DFT results

[AM05] monoclinic ZrO2, substitutional Si impurity at the O site (3-fold site), substitution level 1/16 (remark: doubtful: it includes the strain energy of another functional's geometry): substitutional energy = 8.76 eV
[WC] Cs3CdBr5 (I4/mcm), Zn substituting for Cd, 1 in 4: substitutional energy = -0.37 eV
[DFT (LDA)] ZrTe (P-6m2), In substituting for Zr, 1 in 18 (remark: doubtful: it includes the strain energy of another functional's geometry): substitutional energy = 3.01 eV
[r2SCAN+SOC] Sc2Si3 (Fdd2), Lu substituting for Sc, 1 in 12 (remark: doubtful: it includes the strain energy of another functional's geometry): substitutional energy = 0.10 eV
[vdW-DF2] MnCoSn4 (C2/m), substitutional Ni impurity at the Co site, substitution level 1/4 (remark: doubtful: it includes the strain energy of another functional's geometry): substitutional energy = -0.34 eV
[DFT-r2SCAN] LiWF6 (Fm-3m), Cl substituting for F, 1 in 24 (remark: doubtful: it includes the strain energy of another functional's geometry): substitutional energy = 2.35 eV
[HSE06+D3(BJ)] BiInSb6Te12 (P1), substitutional Sn impurity at the Sb site (site 4 of 6), substitution level 1/12 (remark: doubtful: it includes the strain energy of another functional's geometry): substitutional energy = -0.21 eV
[AM05] Zn3N2 (Ia-3), In substituting for Zn, 1 in 24 (remark: doubtful: it includes the strain energy of another functional's geometry): substitutional energy = 1.39 eV
[DFT (LDA)] AcScO3 (Imma), substitutional Zr impurity at the Ac site, substitution level 1/8 (remark: doubtful: it includes the strain energy of another functional's geometry): substitutional energy = 3.42 eV
[MACE-MPA-0 (machine-learned potential)] NaNb3O8 (Pmmn), substitutional N impurity at the O site (site 4 of 5), substitution level 1/32: substitutional energy = 4.18 eV
[DFT-r2SCAN] beta-Ti3Au (Pm-3n), substitutional Cr impurity at the Au site, substitution level 1/8: substitutional energy = 2.57 eV
[DFT-HSE06] CsCl-type RhIn (Pm-3m), substitutional Bi impurity at the In site, substitution level 1/16 (remark: doubtful: it includes the strain energy of another functional's geometry): substitutional energy = 2.18 eV
[DFT-r2SCAN] SrSiO3 (Pm-3m), S substituting for O, 1 in 24: substitutional energy = 5.51 eV
[DFT-HSE06] Sr2ScTaO6 (C2/m), substitutional Mo impurity at the Ta site, substitution level 1/4: substitutional energy = 4.12 eV
[PET-MAD-S 1.6 (machine-learned potential)] SrCuPtGe2 (I-4m2), substitutional Bi impurity at the Ge site, substitution level 1/10: substitutional energy = 0.24 eV
[DFT (LDA)] Ba2RuInO6 (Fm-3m), substitutional Cd impurity at the In site, substitution level 1/4 (remark: not the ground state; doubtful: it includes the strain energy of another functional's geometry): substitutional energy = 1.60 eV
[r2SCAN+rVV10+SOC] Tl3SCl (C2/m), Pb substituting for Tl (next to 3 S), 1 in 18: substitutional energy = 0.25 eV
[HSE06+D3(BJ)] 1T-TaS2 (P-3m1), Pb substituting for Ta, 1 in 18: substitutional energy = 4.09 eV
[DFT-PBEsol] anti-bixbyite Mg3N2, substitutional Be impurity at the Mg site, substitution level 1/24: substitutional energy = 0.51 eV
[MACE-MPA-0 (machine-learned potential)] Ti2O3 (Immm), substitutional P impurity at the O site (site 1 of 2), substitution level 1/27: substitutional energy = 4.81 eV
[DFT-HSE06] ScTa2Fe9 (C2/m), substitutional Nb impurity at the Ta site, substitution level 1/6 (remark: doubtful): substitutional energy = 0.09 eV
[DFT-r2SCAN] Y5Sb3 (P63/mcm), substitutional Pb impurity at the Sb site, substitution level 1/12: substitutional energy = 0.98 eV
[r2SCAN+D3(BJ)-ATM] Hf2Zr2N3 (P-1), S substituting for N (next to 2 Hf and 4 Zr), 1 in 12: substitutional energy = 2.08 eV
[r2SCAN+SOC] BaCa2Mg2In2 (R-3m), Ge substituting for In, 1 in 8: substitutional energy = -0.30 eV
[SevenNet-l3i5 (machine-learned potential)] Ba2Pt3ZnSi4 (C222), substitutional Sr impurity at the Ba site, substitution level 1/6: substitutional energy = -0.30 eV
[MACE-MPA-0 (machine-learned potential)] ordered Sn0.375Ge0.375Si0.25 (Pm), substitutional P impurity at the Sn site (next to 2 Ge, 1 Si and 1 Sn), substitution level 1/12: substitutional energy = -0.20 eV
[N12] ilmenite NiTiO3 (R-3), P substituting for O, 1 in 24 (remark: not the ground state; doubtful: it includes the strain energy of another functional's geometry): substitutional energy = 5.28 eV
[BEEF-vdW] L12 Ni3Ge (Pm-3m), substitutional Bi impurity at the Ge site, substitution level 1/8: substitutional energy = 1.94 eV
[DFT-HSE06] NbRh (Pmma), substitutional Cu impurity at the Rh site (site 1 of 2), substitution level 1/12: substitutional energy = 1.48 eV
[PET-OMAD-S (machine-learned potential)] TiMoTe4 (P-3m1), substitutional As impurity at the Te site (site 1 of 4), substitution level 1/24 (remark: doubtful: it includes the strain energy of another functional's geometry): substitutional energy = 0.72 eV
[DFT-r2SCAN] scheelite-type SrMoO4, substitutional Sc impurity at the Mo site, substitution level 1/4: substitutional energy = 4.62 eV
[PET-OMat-S (machine-learned potential)] Sr2MgIn3Al4 (P-4m2), substitutional Ga impurity at the Al site (site 1 of 3), substitution level 1/16: substitutional energy = -0.18 eV